First-principles data

[r2SCAN+rVV10] clean Ru(0001) surface, bis(cyclopentadienyl)cobalt adsorbed on a full inhibitor layer of bis(dimethylamino)dimethylsilane (bound by SiMe2(NMe2)2 → SiC6H17N2* + ½ H2; 1.9 per nm²), 1.57 nm² periodic slab model (remark: not checked against measurements): adsorption energy for molecular (undissociated) adsorption, negative if favourable = -0.74 eV